First-principles data

With spin-polarised G₀W₀@r2SCAN, we obtain for LaMnO6Sb (P312) (start: r²SCAN) an energy of the lowest unoccupied d state above the CBM (G0W0 from r2SCAN) of 0.00 eV. Calculations on V2O3 (C2/c) (start: r²SCAN) with spin-polarised G₀W₀@r2SCAN yield an energy of the lowest unoccupied d state above the CBM (G0W0 from r2SCAN) of 0.00 eV.